Computed values

Crystal & Space group & Method & Theoretical energy band gap [eV] \\
\hline
KAsF4 & Pmn21 & GGA-PBEsol & 4.60 \\
CuInW$_2$O$_8$ & C2/c & HSE & 1.61 \\
TaS$_2$ & P4$_2$/mnm & HSE & 0.00 \\
MoNi$_2$ & P6/mmm & GGA-PBEsol & 0.00 \\